Ag3SiTe4 (#121); MACE-MPA-0 (machine-learned potential); mean atomic volume: 31.8 Å^3/atom
Ge2HfO8Sn (#65); PBEsol; mean atomic volume: 10.9 Å^3/atom
Sc3Rh2Ag (P4/mmm); PBEsol; mean atomic volume: 17.3 Å^3/atom
BiO8SbSc2 (#71); SCAN; mean atomic volume: 12.3 Å^3/atom